With DFT-LDA, we obtain for SnGeTe3 (P-31m) a calculated energy gap of 0.0 eV.
Calculations on substitutional lithium on the cobalt site in delafossite CoPdO2 (on 1 of 7 sublattice sites) with r²SCAN yield an a-axis length of 2.820 Å, a c-axis lattice parameter of 17.71 Å, an average bond length at the dopant site (6 nearest neighbors) of 1.963 Å and a volume change per atom of -0.617 %.